Simulation summary

Calculations on Zr5Si2Te2 [Cmce] with DFT (r2SCAN) yield an imaginary part of the interband dielectric function at 0.5 eV of 82, an imaginary part of the interband dielectric function at 0.75 eV of 51, an imaginary part of the interband dielectric function at 1 eV of 36, an imaginary part of the interband dielectric function at 1.25 eV of 31, an imaginary part of the interband dielectric function at 1.5 eV of 24 and an imaginary part of the interband dielectric function at 2 eV of 16.
With DFT (r2SCAN), we obtain for Ta2CrB2 [P4/mbm] a shear modulus μ of 223 GPa, a tensile modulus of 535 GPa, a Poisson's coefficient ν of 0.20, a density of 12.8 g/cm3, a bulk modulus of 296 GPa and an elastic anisotropy index Aᵁ of 0.07.
With hybrid DFT (HSE06), we obtain for Li2CaRuF8 [Cmmm] a calculated lowest direct bandgap of 2.99 eV.
Calculations on monoclinic Ca2MnGeO6 [P2_1/c] with r2SCAN+U yield an average volume per atom of 10.4 Å³ per atom.